Simulation summary

According to HSE06 with spin–orbit coupling, InAs/AlAs₀.₅P₀.₀₆₂₅Sb₀.₄₃₇₅, pseudomorphic on InP(001) has a conduction band offset of AlAs₀.₅P₀.₀₆₂₅Sb₀.₄₃₇₅ with respect to InAs of 0.979 eV, a valence band offset of InAs with respect to AlAs₀.₅P₀.₀₆₂₅Sb₀.₄₃₇₅ of 0.207 eV, a calculated band gap of InAs of 0.319 eV and a calculated band gap of AlAs₀.₅P₀.₀₆₂₅Sb₀.₄₃₇₅ of 1.50 eV. At the HSE06 with spin–orbit coupling level, InGaSb (In fraction 0.1875)/In₀.₀₆₂₅Al₀.₅Ga₀.₄₃₇₅As₀.₀₆₂₅Sb₀.₉₃₇₅, pseudomorphic on GaSb(001) shows a conduction band offset of In₀.₀₆₂₅Al₀.₅Ga₀.₄₃₇₅As₀.₀₆₂₅Sb₀.₉₃₇₅ with respect to In₀.₁₈₇₅Ga₀.₈₁₂₅Sb of 0.465 eV, a valence band offset of In₀.₁₈₇₅Ga₀.₈₁₂₅Sb with respect to In₀.₀₆₂₅Al₀.₅Ga₀.₄₃₇₅As₀.₀₆₂₅Sb₀.₉₃₇₅ of 0.294 eV, a calculated band gap of In₀.₁₈₇₅Ga₀.₈₁₂₅Sb of 0.425 eV and a calculated band gap of In₀.₀₆₂₅Al₀.₅Ga₀.₄₃₇₅As₀.₀₆₂₅Sb₀.₉₃₇₅ of 1.18 eV. According to HSE06 with spin–orbit coupling, GaAsSb (Sb fraction 0.625)/In₀.₁₈₇₅Al₀.₇₅Ga₀.₀₆₂₅As₀.₉₃₇₅Sb₀.₀₆₂₅, pseudomorphic on InP(001) has a conduction band offset of In₀.₁₈₇₅Al₀.₇₅Ga₀.₀₆₂₅As₀.₉₃₇₅Sb₀.₀₆₂₅ with respect to GaAs₀.₃₇₅Sb₀.₆₂₅ of 0.258 eV, a valence band offset of GaAs₀.₃₇₅Sb₀.₆₂₅ with respect to In₀.₁₈₇₅Al₀.₇₅Ga₀.₀₆₂₅As₀.₉₃₇₅Sb₀.₀₆₂₅ of 0.762 eV, a calculated band gap of GaAs₀.₃₇₅Sb₀.₆₂₅ of 0.648 eV and a calculated band gap of In₀.₁₈₇₅Al₀.₇₅Ga₀.₀₆₂₅As₀.₉₃₇₅Sb₀.₀₆₂₅ of 1.67 eV. According to HSE06 with spin–orbit coupling, InAs/In₀.₂₅Al₀.₇₅As₀.₁₈₇₅Sb₀.₈₁₂₅, pseudomorphic on AlAs₀.₂₅Sb₀.₇₅(001) has a conduction band offset of In₀.₂₅Al₀.₇₅As₀.₁₈₇₅Sb₀.₈₁₂₅ with respect to InAs of 1.30 eV, a valence band offset of InAs with respect to In₀.₂₅Al₀.₇₅As₀.₁₈₇₅Sb₀.₈₁₂₅ of -0.300 eV, a calculated band gap of InAs of 0.307 eV and a calculated band gap of In₀.₂₅Al₀.₇₅As₀.₁₈₇₅Sb₀.₈₁₂₅ of 1.31 eV. According to HSE06 with spin–orbit coupling, Ge/Al₀.₅Ga₀.₅As₀.₆₈₇₅P₀.₃₁₂₅, pseudomorphic on GaAs(110) (remark: this method failed a lab check: barrier for electrons) has a conduction band offset of Al₀.₅Ga₀.₅As₀.₆₈₇₅P₀.₃₁₂₅ with respect to Ge of 0.222 eV. At the HSE06 with spin–orbit coupling level, GeSn (Sn fraction 0.0625)/SiGe (Ge fraction 0.46875), pseudomorphic on Si₀.₂₅Ge₀.₇₅(001) shows a conduction band offset of Si₀.₅₃₁₂₅Ge₀.₄₆₈₇₅ with respect to Ge₀.₉₃₇₅Sn₀.₀₆₂₅ of -0.273 eV, a valence band offset of Ge₀.₉₃₇₅Sn₀.₀₆₂₅ with respect to Si₀.₅₃₁₂₅Ge₀.₄₆₈₇₅ of 0.560 eV, a calculated band gap of Ge₀.₉₃₇₅Sn₀.₀₆₂₅ of 0.521 eV and a calculated band gap of Si₀.₅₃₁₂₅Ge₀.₄₆₈₇₅ of 0.807 eV. According to HSE06 with spin–orbit coupling, ZnCdTe (Zn fraction 0.5)/ZnCdTe (Zn fraction 0.625), pseudomorphic on Zn₀.₅Cd₀.₅Te(001) has a conduction band offset of Zn₀.₆₂₅Cd₀.₃₇₅Te with respect to Zn₀.₅Cd₀.₅Te of 0.0431 eV, a valence band offset of Zn₀.₅Cd₀.₅Te with respect to Zn₀.₆₂₅Cd₀.₃₇₅Te of -0.0341 eV, a calculated band gap of Zn₀.₅Cd₀.₅Te of 1.56 eV and a calculated band gap of Zn₀.₆₂₅Cd₀.₃₇₅Te of 1.56 eV. When the interface of Si with Ge is measured, the conduction band offset is 0.222 eV (in size, 298 K, n-Ge on p-Si heterojunction, capacitance-voltage) and the valence band offset is 0.4 eV (Ge's edge is the higher, (111) face, approximate; Ge vacuum-deposited on cleaved Si(111) 2x1, photoemission yield spectroscopy). At the HSE06 with spin–orbit coupling level, Ge/Si, pseudomorphic on Si₀.₃₇₅Ge₀.₆₂₅(001) shows a conduction band offset of Si with respect to Ge of -0.702 eV, a valence band offset of Ge with respect to Si of 0.719 eV, a calculated band gap of Ge of 0.695 eV and a calculated band gap of Si of 0.711 eV. According to HSE06 with spin–orbit coupling, In0.9375Ga0.0625As/In0.625Al0.375As0.25P0.75 on AlAs0.375Sb0.625(001) has a conduction band offset of In₀.₆₂₅Al₀.₃₇₅As₀.₂₅P₀.₇₅ with respect to In₀.₉₃₇₅Ga₀.₀₆₂₅As of 0.821 eV, a valence band offset of In₀.₉₃₇₅Ga₀.₀₆₂₅As with respect to In₀.₆₂₅Al₀.₃₇₅As₀.₂₅P₀.₇₅ of 0.380 eV, a calculated band gap of In₀.₉₃₇₅Ga₀.₀₆₂₅As of 0.334 eV and a calculated band gap of In₀.₆₂₅Al₀.₃₇₅As₀.₂₅P₀.₇₅ of 1.53 eV. According to HSE06 with spin–orbit coupling, SiGe (Ge fraction 0.9375)/SiGe (Ge fraction 0.125), pseudomorphic on Si₀.₃₇₅Ge₀.₆₂₅(001) has a conduction band offset of Si₀.₈₇₅Ge₀.₁₂₅ with respect to Si₀.₀₆₂₅Ge₀.₉₃₇₅ of -0.616 eV, a valence band offset of Si₀.₀₆₂₅Ge₀.₉₃₇₅ with respect to Si₀.₈₇₅Ge₀.₁₂₅ of 0.596 eV, a calculated band gap of Si₀.₀₆₂₅Ge₀.₉₃₇₅ of 0.769 eV and a calculated band gap of Si₀.₈₇₅Ge₀.₁₂₅ of 0.750 eV. According to HSE06 with spin–orbit coupling, InAsP (P fraction 0.6875)/GeSn (Sn fraction 0.125), pseudomorphic on In₀.₈₁₂₅Ga₀.₁₈₇₅P(110) (remark: this method failed a lab check: barrier for electrons) has a conduction band offset of Ge₀.₈₇₅Sn₀.₁₂₅ with respect to InAs₀.₃₁₂₅P₀.₆₈₇₅ of -0.168 eV. At the HSE06 with spin–orbit coupling level, GaAs/ZnSeTe (Te fraction 0.25), pseudomorphic on In₀.₃₁₂₅Ga₀.₆₈₇₅As(110) (remark: this method failed a lab check: barrier for electrons) shows a conduction band offset of ZnSe₀.₇₅Te₀.₂₅ with respect to GaAs of 0.396 eV. According to HSE06 with spin–orbit coupling, Al0.0625Ga0.9375As/In0.5625Ga0.4375As0.3125P0.6875 on GaAs(001) has a conduction band offset of In₀.₅₆₂₅Ga₀.₄₃₇₅As₀.₃₁₂₅P₀.₆₈₇₅ with respect to Al₀.₀₆₂₅Ga₀.₉₃₇₅As of -0.103 eV, a valence band offset of Al₀.₀₆₂₅Ga₀.₉₃₇₅As with respect to In₀.₅₆₂₅Ga₀.₄₃₇₅As₀.₃₁₂₅P₀.₆₈₇₅ of 0.168 eV, a calculated band gap of Al₀.₀₆₂₅Ga₀.₉₃₇₅As of 1.37 eV and a calculated band gap of In₀.₅₆₂₅Ga₀.₄₃₇₅As₀.₃₁₂₅P₀.₆₈₇₅ of 1.44 eV. According to HSE06 with spin–orbit coupling, InGaAs (In fraction 0.4375)/AlAsSb (Sb fraction 0.4375), pseudomorphic on InP(001) has a conduction band offset of AlAs₀.₅₆₂₅Sb₀.₄₃₇₅ with respect to In₀.₄₃₇₅Ga₀.₅₆₂₅As of 0.804 eV, a valence band offset of In₀.₄₃₇₅Ga₀.₅₆₂₅As with respect to AlAs₀.₅₆₂₅Sb₀.₄₃₇₅ of 0.121 eV, a calculated band gap of In₀.₄₃₇₅Ga₀.₅₆₂₅As of 0.627 eV and a calculated band gap of AlAs₀.₅₆₂₅Sb₀.₄₃₇₅ of 1.55 eV. At the a dielectric-dependent hybrid with spin–orbit coupling level, β-(Al₀.₁₂₅Ga₀.₈₇₅)₂O₃/β-(Al₀.₆₂₅Ga₀.₃₇₅)₂O₃, pseudomorphic on β-AlGaO₃(010) shows a conduction band offset of β-(Al0.625Ga0.375)2O3 with respect to β-(Al0.125Ga0.875)2O3 of 1.10 eV, a calculated band gap of β-(Al0.125Ga0.875)2O3 of 5.47 eV and a calculated band gap of β-(Al0.625Ga0.375)2O3 of 6.67 eV. According to HSE06 with spin–orbit coupling, InAs/Al₀.₇₅Ga₀.₂₅As₀.₅Sb₀.₅, pseudomorphic on InP(001) has a conduction band offset of Al₀.₇₅Ga₀.₂₅As₀.₅Sb₀.₅ with respect to InAs of 1.17 eV, a valence band offset of InAs with respect to Al₀.₇₅Ga₀.₂₅As₀.₅Sb₀.₅ of 0.0671 eV, a calculated band gap of InAs of 0.319 eV and a calculated band gap of Al₀.₇₅Ga₀.₂₅As₀.₅Sb₀.₅ of 1.56 eV.